| crystal | symmetry | case | method | result |
|---|---|---|---|---|
| BiIrTh | - | (110) surface slab, thickness ~7 Å, Y replacing the outermost Th atoms | r²SCAN | N(E) within ~0.2 eV of E$_F$ 0.804 states/eV per atom |
| Co$_2$MnSe$_6$ | C2/m, no. 12 | 2D form, 2-layer | r²SCAN+rVV10 | N(E) within ~0.2 eV of E$_F$ 0.388 states/eV per atom; spin polarization around the Fermi energy 12.22 %; maximum spin magnetic moment on a single atom 3.142 μ_B |